Computed values

an O vacancy near the interface of amorphous SiO2 on amorphous InGaZnO4 (model 2), 5.5 Å into the amorphous InGaZnO4 from interface 2, at a site bonded to 3 Ga + 1 In; r2SCAN meta-GGA (remark: one site in one model; one charge is only metastable; the glass itself may hold the carrier; not converged with the cell's size; the same calculation in HSE06 missed its lab check); transition level above valence band of amorphous InGaZnO4 (+1/0): 2.03 eV
nitrogen substituting for oxygen together with added fluorine near the amorphous Al2O3/amorphous InGaZnO4 interface, distance from interface 1 into the amorphous InGaZnO4: 6.5 Å; HSE06 hybrid DFT (remark: one site in one model; a metastable level; the glass itself may hold the carrier; includes a wider rearrangement of the stack; this method missed its lab check); transition level above valence band of amorphous InGaZnO4 (+2/+1): 1.98 eV; transition level above valence band of amorphous InGaZnO4 (+1/0): 2.07 eV